Computed values

Mn2CrSi [Fm-3m], Co substituting for Mn, 1 in 16 by r2SCAN meta-GGA => electronic DOS in a window of about ±0.4 eV centered on the Fermi energy 0.628 states/eV per atom
NbMo7 [R-3m], neutral Mo vacancy (site 3 of 3), 32-atom cell by HSE06 hybrid DFT => electronic DOS in a window of about ±0.4 eV centered on the Fermi energy 0.475 states/eV per atom